According to rev-vdW-DF2//r2SCAN+rVV10, RuO4 adsorbed on a full inhibitor layer of bis(dimethylamino)dimethylsilane (bound by SiMe2(NMe2)2 → SiC6H17N2* + ½ H2; 1.9 per nm²), less one molecule per cell, on bare Ru(0001) surface (slab cell with a surface area of 1.57 nm²) (remark: not checked against measurements) has an energy change on adsorption of the intact molecule (negative if bound) of -4.32 eV.
At the HSE06-D3(BJ)//r2SCAN+rVV10 level, MoO2Cl2 adsorbed on a full inhibitor layer of 1,2-ethanedithiol (bound by ethanedithiol + NH2* → C2H5S2* + NH3; 3.4 per nm²) on amorphous Si3N4 with surface densities of 4.3 NH2 and 4.3 NH per nm² (slab cell with a surface area of 1.16 nm²) (remark: not checked against measurements; one patch of a glass that a learned potential made; the reference layer relaxed to a lower form; the slab has a lower form) shows an energy change on adsorption of the intact molecule (negative if bound) of -0.76 eV.
At the rev-vdW-DF2//r2SCAN+rVV10 level, bis(ethylcyclopentadienyl)ruthenium adsorbed on bare W(110) surface (slab cell with a surface area of 1.13 nm²) (remark: this method missed its lab check on desorption; crowded by its periodic images; the adsorbed molecule has a nearly broken bond) shows an energy change on adsorption of the intact molecule (negative if bound) of -3.82 eV.
According to ωB97M-V//r2SCAN+rVV10, 1,3-diisopropylimidazol-2-ylidene adsorbed on amorphous SiO2 with 4.1 OH per nm² (1.45 nm² cell) (remark: not checked against measurements; one patch of a glass that a learned potential made; the slab has a lower form) has an energy change on adsorption of the intact molecule (negative if bound) of -1.66 eV.
According to ωB97M-V//r2SCAN+rVV10, tetrakis(dimethylamido)hafnium adsorbed on a full inhibitor layer of acetylacetone (enol) (bound by Hacac + OH* → C5H7O2* + H2O; 3.6 per nm²) on amorphous Al2O3 with 7.2 OH per nm² (1.11 nm² cell) (remark: not checked against measurements; includes a rearrangement of the surface; one patch of a glass that a learned potential made; the slab has a lower form) has an energy change on adsorption of the intact molecule (negative if bound) of -0.86 eV.
At the r2SCAN+rVV10 level, Hf(NO3)4 adsorbed on a full inhibitor layer of acetic acid (bound by AcOH → C2H3O2* + ½ H2; 6.7 per nm²), less one molecule per cell, on bare Cu(111) surface (slab cell with a surface area of 1.48 nm²) (remark: not checked against measurements) shows an energy change on adsorption of the intact molecule (negative if bound) of -0.87 eV.